Simulation summary

Calculations on the band of the Al-O stretch of O bonded to Al, Ga and Zn (mixed with the Ga-O stretch of O bonded to Al, Ga and Zn; skeletal bend at Zn bonded to five O; one mode per cell) at the reacting site before the step AlMe2* → AlMe* + Me* (earlier: AlMe3 monomer dissociates at its bond to Me) on bare surface of amorphous InGaZnO4 (cell covering 1.2 square nanometres) with r2SCAN+rVV10 (remark: not checked against measurements; one small patch, and a learned potential made the glass) yield an infrared intensity (per cell, field normal to the surface) of 42 km/mol. With harmonic transition-state theory on rev-vdW-DF2, we obtain for the reaction Ti(N(CH3)2)* + H* → Ti* + HN(CH3)2* on Si/Ti-terminated Ti5Si3(0001) (remark: this method missed its lab check on barriers; the program warned about an electronic state; the saddle is only one stage's, and another may be higher; DFT didn't follow the whole path) a log10 of the forward rate constant in s⁻¹ (200 °C, per site at unit coverages) of -7.8, a log10 of the forward rate constant in s⁻¹ (300 °C, per site at unit coverages) of -4.0, a log10 of the forward rate constant in s⁻¹ (400 °C, per site at unit coverages) of -1.4 and a log10 of the backward rate constant in s⁻¹ (300 °C, per site at unit coverages) of 10.9. With LAK on r2SCAN geometries, we obtain for an H atom (neighbours Zn at 1.64 Å (which has 3 O), Ga at 1.83 Å (5 O); nearest O at 2.48 and 2.50 Å) at interstitial H (charge -1; as H on metal; nearest metals Zn at 1.6 Å, Ga at 1.8 Å, Ga at 2.4 Å, Ga at 2.8 Å and Ga at 2.9 Å) in In-Ga-Zn oxide (amorphous, 1:4:1 metal atomic ratio) (remark: such values missed their lab check, which had only other elements; a learned potential made the glass; usually not the lowest form at this charge; includes a lasting rearrangement of the glass) a quadrupole coupling C_Q of ²H of 0.048 MHz and a field-gradient asymmetry η of 0.69. Calculations on N adatom on H-terminated Ge(111) (one H per top-layer Ge atom) (adsorbate density 0.80 nm^-2) with r2SCAN+rVV10 (remark: at best metastable, as a reacted form is lower in r2SCAN+rVV10; a bond of the surface opens) yield a deformation energy of the surface of 1.41 eV, an interaction energy of the deformed adsorbate and surface of -3.97 eV, a nonlocal dispersion term of the adsorption energy of -0.09 eV, a zero-point energy change on adsorption of 0.09 eV and a highest harmonic wavenumber of the adsorbate of 826 cm-1. With r2SCAN+rVV10, we obtain for GaN(0001) with a mixed termination of 75% Ga–NH2 and 25% Ga–NH3, after Br replaces 5.7 × 10¹⁴ NH2 per cm² (simulation cell with a 1.05 nm² cross-section parallel to the surface) (remark: a rebuilt layer, which a real surface needn't reach; the polar slab has an unscreened field) a number of broken back bonds in the cell of 3. With r2SCAN+rVV10, we obtain for NH2/Si(100)-(2×1)-Br (one Br bonded to each dimer atom) (molecular adsorption, coverage 0.85 nm⁻²) (remark: at best metastable, as a reacted form is lower in r2SCAN+rVV10; a bond of the surface opens) a shortest bond from adsorbate N to surface Si of 1.72 Å and a largest change in N-H bond length on adsorption of -0.010 Å. Calculations on F-43m GaP with [Sn_Ga] = 1.5×10²¹ cm⁻³ (6.25% of Ga sites) (periodic dopants in charge state q = 0, undoped lattice parameters from r2SCAN, w/o SOC) with r²SCAN (remark: not checked against measurements) yield a band velocity relative to the undoped band's (corrected for the array's band folding, at the Fermi surface) of 0.99, a spectral weight kept by the unfolded band (at the Fermi surface) of 89 %, a share of the band on Sn (at the Fermi surface) of 12 % and a share of the band on the replaced atom before doping (at the Fermi surface) of 3.8 %. With r2SCAN+rVV10//rev-vdW-DF2, we obtain for the reaction CH3C(C)C(C)CH3* → 2 CH3CC* on Ru/Si-terminated CsCl-type RuSi(110) precovered with 14.4 Si per nm² (0.97 nm² cell) (remark: the same calculation in rev-vdW-DF2 missed its lab check on clean surfaces' barriers; the surface itself rearranges; the layer rearranges into a higher form than its reference, and a lower one may exist; the barrier may be too low, as DFT didn't follow the whole path) an activation barrier from the adsorbed reactant of 3.67 eV. Calculations on the gas-phase reaction Pt(NH2)F5 + NH3 → Pt(NH2)2F4 + HF with ωB97M-V//ωB97X-D3(BJ) (remark: this method missed its lab check on transition metals' reaction enthalpies; spin-contaminated; a species has a lower, rearranged form; strong spin-orbit coupling is left out) yield a reaction enthalpy at 298 K of -128.5 kJ/mol, a Gibbs energy of reaction at 100 °C and 1 bar of -124.0 kJ/mol, a Gibbs energy of reaction at 200 °C and 1 bar of -123.1 kJ/mol, a Gibbs energy of reaction at 300 °C and 1 bar of -122.3 kJ/mol and a Gibbs energy of reaction at 400 °C and 1 bar of -121.8 kJ/mol. With r²SCAN, we obtain for V_N near the Al2SiO5/GaN(0001) interface (0.8 Å into GaN from interface 2, N-face GaN (000-1) / Al2SiO5, mixed 3 Ga, 1 Si coordination) (remark: one site in one model; includes a wider rearrangement of the stack; the same calculation in HSE06 missed its lab check) an effective correlation energy U (charge +2) of -0.02 eV, an effective correlation energy U (charge +1) of 2.64 eV, an effective correlation energy U (charge 0) of -0.07 eV and an effective correlation energy U (charge -1) of 0.76 eV. Calculations on the reaction C2H5* + H* → C2H6(g) (recombinative desorption) at two bonded surface atoms (Al-C2H5 and Sb-H) on otherwise clean AlSb(110) (1.61 nm² cell) with HSE06-D3(BJ)//r2SCAN+rVV10 (remark: not checked against measurements) yield a reaction energy (to the separated products) of -0.03 eV, a reaction energy (to the adsorbed products, before desorption) of -0.38 eV and a desorption energy of the gaseous product of 0.35 eV. Calculations on the reaction HfBr3* + F* → Hf vacancy + HfFBr3(g) at a top Hf atom (originally bonded to 6 F; already out on the surface, 6.3 Å from its lattice site) on fluorinated monoclinic HfO2(-111), with 18.3 F per nm² (in a rebuilt form of the surface, 1.31 nm² cell) with r2SCAN+rVV10 (remark: not checked against measurements; the surface has many rebuilt forms, and lower ones may exist; the surface is metastable, as it has a lower form) yield a desorption energy of the etch product of 2.60 eV. With r2SCAN ΔSCF on r2SCAN+rVV10 geometries, we obtain for a Cl atom (bonded to Ta) of intact adsorbed TaCl5 on amorphous Al2O3 with 7.2 OH groups/nm² (0.90 nm⁻² coverage) (remark: not checked against measurements; one small patch, and a learned potential made the glass; the surface is metastable, as it has a lower form; a bond of the surface opens) a core-level Cl 2p3/2 binding-energy shift (relative to Cl bonded to Ta in gaseous TaCl5, a mean over 5 such atoms) of -3.24 eV, an initial-state part of the Cl 2p3/2 shift (relative to Cl bonded to Ta in gaseous TaCl5, a mean over 5 such atoms) of -2.53 eV and a final-state (screening) part of the Cl 2p3/2 shift (relative to Cl bonded to Ta in gaseous TaCl5, a mean over 5 such atoms) of -0.71 eV. With ωB97M-V//ωB97X-D3(BJ), we obtain for gaseous VCl3(NEt2) (name: trichloro(diethylamido)vanadium) (remark: not checked against measurements; spin-contaminated) a vertical ionization energy of 8.66 eV and an anion vertical detachment energy of 3.46 eV. Calculations on the reaction AlH2(Cp)* → AlH2* + (Cp)* on Al-terminated Ni2Al3(10-11) with RPBE//rev-vdW-DF2 (remark: an earlier saddle may be higher; no saddle was found on the path) yield an energy of the proposed path's top relative to the gas-phase reactant of -1.06 eV. With r²SCAN, we obtain for a Ga atom (bonded to 5 O; 2.79 Å from the defect) at an O vacancy (charge +2; the missing O was bonded to 1 In, 1 Ga and 1 Zn; nearest metals Zn at 2.4 Å, Ga at 2.8 Å, In at 2.9 Å, Ga at 3.1 Å and Ga at 3.2 Å) in In-Ga-Zn oxide (amorphous, 1:2:1 metal atomic ratio) (remark: not checked against measurements; a learned potential made the glass; without the cell's charged background, about 0.2 eV higher per unit of positive charge; with the core hole its sign may differ) an initial-state Ga 1s binding-energy shift (relative to its element's mean in the defect-free film) of 0.46 eV and an initial-state Ga 1s binding-energy shift (relative to the same atom without the defect) of 0.19 eV. Calculations on the aqueous ligand-exchange step [As(C2H4NO2)(OH)5]⁻ + C2H5NO2 = [AsO(C2H4NO2)2(OH)2]⁻ + 2 H2O (ligand, in any protonation state: glycinate) with PBE0-D3(BJ)/SMD//B3LYP-D4 with no outer waters (remark: not checked against measurements, and ωB97M-V/SMD's mean absolute error on binding constants is 9.3 log units) yield a log10 of the equilibrium constant at 25 °C of -0.2. Calculations on the first transition state in the aqueous cleavage of the Si-O bond of Si(OSiH3)3-OSiH3 (a cluster model of SiO2) by HO2⁻ (keeping its O-O bond) (3 further explicit waters, etchant at 1 mol/L, associative path; at this point: Si-O forms) with B3LYP-D4/C-PCM yield a Si-O distance (bond to the leaving group) of 1.629 Å, a magnitude of the imaginary frequency of 101 cm-1, a Si-O distance (forming bond) of 2.426 Å and an angle between the forming bond and the bond to the leaving group of 75 degrees. Calculations on the reactant complex of the gas-phase protolysis Sc(NH2)Cl2 + NH3 → Sc(NH2)2Cl + HCl (singlet) with ωB97X-D3(BJ) yield an entropy at 298 K and 1 bar relative to the separated reactants of -128.1 J/(mol K) and a total Hirshfeld charge on the first reactant's atoms of -0.29 e. Calculations on the reaction Co(iPr-amd)2* + H* → Co(iPr-amd)* + HiPr-amd* on Co(0001) (HiPr-amd: N,N'-diisopropylacetamidine, iPr-amd: N,N'-diisopropylacetamidinate) with harmonic transition-state theory on RPBE//rev-vdW-DF2 (remark: DFT didn't follow the whole path) yield a log10 of the backward rate constant in s⁻¹ (300 °C, per site at unit coverages) of 7.8. With a collision-limit estimate on ωB97M(2)//PBE0-D3(BJ), we obtain for the gas-phase reaction LaCl3(NCMe) → LaCl3 + MeCN (NCMe: acetonitrile) (remark: not checked against measurements) a log10 of an upper bound on the high-pressure rate constant in s⁻¹ (400 °C) of 8.6. With rev-vdW-DF2, we obtain for SiH3SiH2SiH2 on the Si-terminated (112) surface of tetragonal MoSi2 bearing 1.8 C6H6 species per nm² (1.65 nm² of surface per periodic cell) (remark: this method missed its lab check on clean surfaces; an adsorbed state may be short-lived; the clean surface's cell may differ in width) a change in adsorption energy from the clean surface (positive if weaker) of 0.18 eV. Calculations on carbon at the oxygen position paired with tin at the hafnium position in monoclinic hafnia (P2_1/c) (at the O site with 3 Hf neighbors (average distance 2.08 Å), spin moment 2 μB in the 0 charge state and 1 μB in the -1 charge state, with the -1 charge state in a metastable structure) with HSE (remark: one charge is never the lowest (negative U); the spin is unsure) yield a mass-weighted displacement ΔQ between the charge states (0/-1) of 2.51 amu^½ Å and a largest displacement of an atom between the charge states (0/-1) of 0.14 Å. Calculations on perovskite BaZrO3 with 1 Y for Zr and 1 F for O in 8 formula units (lowest arrangement found, stress-free, space group Cm) with r2SCAN+rVV10 (remark: not checked against measurements) yield a largest displacement of O from its ideal site of 0.37 Å and a largest displacement of F from its ideal site of 0.35 Å. With optB86b-vdW, we obtain for monolayer PtS2 on a polar monolayer of CuBiP2S6 (√3×√3 on 1×1 cells, rotated by 30°, the polar layer strained to fit, as the polar layer's dipole switches from away from PtS2 to toward it) (remark: not checked against measurements) a change in energy of -1.11 meV/Å², a change in the electrostatic potential step (vacuum above minus below) of 0.579 V and a change in the mean electrostatic potential at PtS2's atoms relative to the polar layer's of 0.322 V. Calculations on an In atom (bonded to 4 O and 2 H; to 6 O without the defect; 1.86 Å from the defect) at an O vacancy holding two H (charge 0; as two H on metals; the missing O was bonded to 3 In and 1 Zn; nearest metals Zn at 1.9 Å, In at 2.1 Å, In at 2.2 Å, In at 2.8 Å and In at 3.0 Å) in non-crystalline In-Zn oxide of metal composition In:Zn = 1:1 with r²SCAN (remark: not checked against measurements; a learned potential made the glass; with the core hole its sign may differ) yield an initial-state In 1s binding-energy shift (relative to its element's mean in the defect-free film) of 0.54 eV and an initial-state In 1s binding-energy shift (relative to the same atom without the defect) of 0.43 eV. Calculations on an H atom (neighbours Ga at 1.79 Å (which has 4 O), Zn at 2.03 Å (4 O), In at 2.20 Å (5 O); nearest O at 2.51 and 2.55 Å) at an O vacancy holding one H (charge +1; as H on metal; the missing O was bonded to 1 In, 1 Ga and 1 Zn; nearest metals Ga at 1.8 Å, Zn at 2.0 Å, In at 2.2 Å, In at 3.3 Å and In at 3.7 Å) in In-Ga-Zn oxide (amorphous, 10:1:1 metal atomic ratio) with HSE06 on r2SCAN geometries (remark: such values missed their lab check, which had only other elements; a learned potential made the glass; the structure isn't a minimum in HSE06) yield a quadrupole coupling C_Q of ²H of 0.042 MHz and a field-gradient asymmetry η of 0.55. With LAK on r2SCAN geometries, we obtain for a Zn atom (bonded to 5 O; to 4 O without the defect; 2.63 Å from the defect) at an O vacancy holding two H (charge 0; as two H on metals; the missing O was bonded to 2 In and 2 Zn; nearest metals Zn at 1.9 Å, In at 2.4 Å, Zn at 2.6 Å, In at 2.8 Å and Zn at 3.0 Å) in amorphous In-Zn oxide (In:Zn = 1:2) (remark: such values missed their lab check; a learned potential made the glass) a quadrupole coupling C_Q of ⁶⁷Zn of -25.2 MHz. Calculations on the etch step *AlBr2 + *Br → AlBr3(g) (the Al is an adatom, and takes Br from the terrace) on RuAl(110) with 1.0 Br per nm² on its terrace (simulation cell with a 1.00 nm² cross-section parallel to the surface) with RPBE//r2SCAN+rVV10 (remark: not checked against measurements; its electronic state is in doubt; r2SCAN+rVV10's magnetism here may be an artefact) yield a desorption energy of the gaseous product (from its lowest adsorbed form found) of 1.49 eV. Calculations on cleavage along the (11-20) plane of hexagonal Ti2AlC (P6_3/mmc) (MAX-phase structure, cut between atomic planes 1.53 Å apart, with Ti, Al and C outermost on both sides) with PBEsol on rescaled r2SCAN geometries (remark: not checked against measurements; may depend on the slab's thickness) yield a relaxed work of separation (both faces together, in the 1×1 cell) of 5.34 J/m². Calculations on gaseous TiCl3(NSi2H6) (name: trichloro(disilylamido)titanium) with binary-encounter-Bethe (BEB) theory on G0W0 levels//ωB97X-D3(BJ) (remark: not checked against measurements) yield a total electron-impact ionization cross section at 12 eV of 0.209 Å², a total electron-impact ionization cross section at 15 eV of 3.20 Å², a total electron-impact ionization cross section at 20 eV of 9.24 Å², a total electron-impact ionization cross section at 30 eV of 17.2 Å², a total electron-impact ionization cross section at 50 eV of 23.0 Å² and a total electron-impact ionization cross section at 70 eV of 23.9 Å². Calculations on one triplet O2 molecule in amorphous ZrSiO4 (at one cell's bottleneck, in a ring of 1 Zr, 5 Si and 6 O atoms, centred 1.55 Å from the nearest atom of the undisturbed glass, closest contact O to Zr 2.33 Å) with r2SCAN+rVV10 (remark: a learned potential made the glass; the search can miss sites where the gas takes an electron or reacts; a lower path may be missing) yield a length of the hop over the barrier of 4.4 Å, a largest net move of an atom of the glass in the hop over the barrier of 0.6 Å, a barrier of that single hop from its shallower side (at coarser settings) of 0.69 eV and a barrier of that single hop from its deeper side (at coarser settings) of 0.73 eV.